{"formula": "LiBeP", "sg": "P4/nmm", "xc": "DFT-r2SCAN", "K0 [GPa]": 64}
{"formula": "BaSr₂Mg₂", "sg": "P4/mbm, tetragonal", "xc": "DFT-r2SCAN", "K0 [GPa]": 16}
{"formula": "Zr4Pd7Ga6", "sg": "Im-3m", "xc": "DFT-r2SCAN", "K0 [GPa]": 150}
{"formula": "V₃WTe₇Se", "sg": "R3m, rhombohedral", "xc": "r²SCAN+rVV10", "K0 [GPa]": 38}
{"formula": "YPt₄Al", "sg": "Cmmm, orthorhombic", "xc": "DFT-r2SCAN", "K0 [GPa]": 186}
{"formula": "Ba₃Gd₄O₉", "sg": "R32, rhombohedral", "xc": "DFT-r2SCAN", "K0 [GPa]": 106}
{"formula": "BaAg₂CuV₂O₈", "sg": "P1̄, triclinic", "xc": "DFT-r2SCAN", "K0 [GPa]": 76}
{"formula": "La₂Fe₂GeSi", "sg": "P4mm, tetragonal", "xc": "DFT-r2SCAN", "K0 [GPa]": 66}